DFT results

crystal & space group & system & method & result & lab value \\
\hline
Sn$_{5}$Ge$_{3}$O$_{8}$ & #8 & external pressure of 1 GPa & rev-vdW-DF2 & cell parameter a 4.899 Å; lattice parameter b 4.605 Å; cell parameter along the c axis 23.04 Å; theoretical density 6.001 g cm⁻³; average nearest-neighbor distance 2.067 Å; minimum first-shell coordination distance d$_{min}$ of O 1.934 Å & - \\
tetragonal NaNbO$_{3}$ & #127 & - & MACE-MPA-0 (machine-learned potential) & ΔE$_{f}$ -2.57 eV per atom & NaNbO3 (Pbcm): formation enthalpy -1315.9 kJ/mol (298 K) \\